Simulation summary

Crystal & Symmetry & Theory & Result \\
\hline
C9H5ClINO & P21/c & r²SCAN+rVV10 & oxygen electric field gradient (V$_{zz}$) 17.3 ×10²¹ V/m²; oxygen electric field gradient (EFG) asymmetry parameter 0.34; modulus of the oxygen nuclear quadrupole coupling e²Qq/h 10.7 MHz; max. NQR freq. (O) 3.15 MHz; nitrogen electric field gradient (V$_{zz}$) 11.6 ×10²¹ V/m²; nitrogen electric field gradient (EFG) asymmetry parameter 0.53 \\
PbLi$_2$SiSe$_4$ & Cm, monoclinic & r2SCAN meta-GGA & silicon electric field gradient (V$_{zz}$) 0.36 ×10²¹ V/m²; silicon electric field gradient (EFG) asymmetry parameter 0.20 \\
AuY$_4$Te & Pnma, orthorhombic & r2SCAN meta-GGA & tellurium electric field gradient (V$_{zz}$) -7.94 ×10²¹ V/m²; tellurium electric field gradient (EFG) asymmetry parameter 0.69 \\
Ag$_5$F & Cmmm, orthorhombic & r2SCAN meta-GGA & fluorine electric field gradient (V$_{zz}$) 5.21 ×10²¹ V/m²; fluorine electric field gradient (EFG) asymmetry parameter 0.81 \\
ZnAg$_2$Sc & I-4m2, tetragonal & r2SCAN meta-GGA & scandium electric field gradient (V$_{zz}$) 2.26 ×10²¹ V/m²; scandium electric field gradient (EFG) asymmetry parameter 0.00; modulus of the scandium nuclear quadrupole coupling e²Qq/h 12.0 MHz; max. NQR freq. (Sc) 2.58 MHz; zinc electric field gradient (V$_{zz}$) -1.85 ×10²¹ V/m²; zinc electric field gradient (EFG) asymmetry parameter 0.00 \\
ScCuCaTeSe$_2$ & Cmcm, orthorhombic & r2SCAN meta-GGA & calcium electric field gradient (V$_{zz}$) -1.34 ×10²¹ V/m²; calcium electric field gradient (EFG) asymmetry parameter 0.40; modulus of the calcium nuclear quadrupole coupling e²Qq/h 1.33 MHz; max. NQR freq. (Ca) 0.279 MHz; copper electric field gradient (V$_{zz}$) 1.93 ×10²¹ V/m²; copper electric field gradient (EFG) asymmetry parameter 0.21 \\
LaPd2Sn & P63/mmc & r2SCAN meta-GGA & lanthanum electric field gradient (V$_{zz}$) -6.79 ×10²¹ V/m²; lanthanum electric field gradient (EFG) asymmetry parameter 0.00; modulus of the lanthanum nuclear quadrupole coupling e²Qq/h 33.8 MHz; max. NQR freq. (La) 7.25 MHz; palladium electric field gradient (V$_{zz}$) 8.58 ×10²¹ V/m²; palladium electric field gradient (EFG) asymmetry parameter 0.00 \\
Cr$_2$NiS$_4$ & C2/m, monoclinic & r2SCAN meta-GGA & nickel electric field gradient (V$_{zz}$) -1.70 ×10²¹ V/m²; nickel electric field gradient (EFG) asymmetry parameter 0.80; modulus of the nickel nuclear quadrupole coupling e²Qq/h 6.68 MHz; max. NQR freq. (Ni) 3.67 MHz; chromium electric field gradient (V$_{zz}$) -1.19 ×10²¹ V/m²; chromium electric field gradient (EFG) asymmetry parameter 0.20 \\
NaRuP$_2$O$_8$ & R-3, rhombohedral & r2SCAN meta-GGA & sodium electric field gradient (V$_{zz}$) 0.96 ×10²¹ V/m²; sodium electric field gradient (EFG) asymmetry parameter 0.04; modulus of the sodium nuclear quadrupole coupling e²Qq/h 2.41 MHz; max. NQR freq. (Na) 1.20 MHz; ruthenium electric field gradient (V$_{zz}$) -1.97 ×10²¹ V/m²; ruthenium electric field gradient (EFG) asymmetry parameter 0.38 \\
Sc7Al & Fm-3m & r2SCAN meta-GGA & aluminum electric field gradient (V$_{zz}$) 0.00 ×10²¹ V/m² \\
Rh$_2$YCaAs$_2$ & P-3m1, trigonal & r2SCAN meta-GGA & calcium electric field gradient (V$_{zz}$) -0.74 ×10²¹ V/m²; calcium electric field gradient (EFG) asymmetry parameter 0.00; modulus of the calcium nuclear quadrupole coupling e²Qq/h 0.727 MHz; max. NQR freq. (Ca) 0.156 MHz; yttrium electric field gradient (V$_{zz}$) -1.65 ×10²¹ V/m²; yttrium electric field gradient (EFG) asymmetry parameter 0.00 \\
GaNi$_6$Y$_{12}$ & Im-3, cubic & r2SCAN meta-GGA & gallium electric field gradient (V$_{zz}$) 0.00 ×10²¹ V/m² \\